Simulation summary

At the r2SCAN on HSE06 geometries level, the N-N pair (N_{O}–N_{O}) in quartz-type GeO₂ (charge -1, spin 1/2, about C1 symmetry, nucleus: Ge with 3 O at 1.74 to 1.76 Å and 1 N at 1.81 Å, 1.81 Å from the atom with the most spin) (remark: this charge is never the stable one) shows a quadrupole coupling eQVzz/h of ⁷³Ge of 24.6 MHz and a net spin on the atom (in its Voronoi cell) of -0.002 electrons.